Computed values

When Ir interstitial in a-La2O3 (charge state +1, averaged over cells) is calculated with r2SCAN+rVV10 on r2SCAN geometries (remark: not checked against measurements; a learned potential made the glass; the glass settles at the lowest site, which raises the barrier), the barrier to diffuse 10 Å from its lowest-energy site is 4.13 eV.